{"formula": "In₄Ag", "sg": "#166", "xc": "MACE-MPA-0 (machine-learned potential)", "remark": "without LO-TO splitting", "highest optical phonon frequency at Γ [1/cm]": 118}
{"formula": "AlBiF₆", "sg": "#148", "xc": "HSE06", "computed minimum vertical band gap [eV]": 7.090, "median optical excitation energy [eV]": 11.10}
{"formula": "HfTe₂ (hafnium(IV) telluride)", "sg": "#122", "case": "with the lattice vectors of GeTe₂", "xc": "HSE06", "computed band gap E_g [eV]": 0.9}
{"formula": "AlCoCuMn", "sg": "#216", "xc": "SevenNet-0 (machine-learned potential)", "formation energy from the elements [eV/atom]": -0.2}
{"formula": "Ni₉Pd₂Co", "sg": "#139", "case": "I4/mmm ordering, 56% unlike pairs", "xc": "r2SCAN", "volume [Å3/atom]": 11}
{"formula": "PbMgBa₆O₂", "sg": "#225", "case": "biaxial ε_∥ = +2%, (001) plane", "xc": "HSE06", "volume [Å3/atom]": 35}
{"formula": "La3Ru2Al3", "sg": "C2/m", "xc": "r²SCAN+D3(BJ)", "volume [Å3/atom]": 23}
{"formula": "BiNaKFr", "sg": "#164", "case": "with the lattice vectors of FrKNaSb", "xc": "PET-MAD-S 1.6 (machine-learned potential)", "G_VRH [GPa]": 9.03, "polycrystalline Young's modulus (Hill) [GPa]": 21.59, "elastic constant C11 [GPa]": 28.44, "elastic constant C12 [GPa]": 8.08, "elastic constant C13 [GPa]": 3.98, "elastic constant C33 [GPa]": 20.14}
{"formula": "Ge5Si3C6", "sg": "Cm", "case": "-1% biaxial strain in the (001) plane", "xc": "r2SCAN", "distance from Ge to its farthest first-shell neighbor [Å]": 2.056, "(001) out-of-plane strain [%]": 0.754}
{"formula": "Pt₂NiCo₂₁", "sg": "#71", "case": "external pressure of 6 GPa", "xc": "rMS-RPBEl", "average DOS within approximately ±0.4 eV of the Fermi level [states/eV per atom]": 0.889, "spin polarization near the Fermi level [%]": -67.10, "largest local spin magnetic moment μ_spin [Bohr magnetons]": 1.828}
{"formula": "Ag₂ScNaCl₆", "sg": "#146", "case": "external pressure of 1.5 GPa", "xc": "HSE06", "dilatation ΔV/V [%]": -4.551}
{"formula": "NiTiSi₄", "sg": "#22", "xc": "HSE06", "volume [Å3/atom]": 13}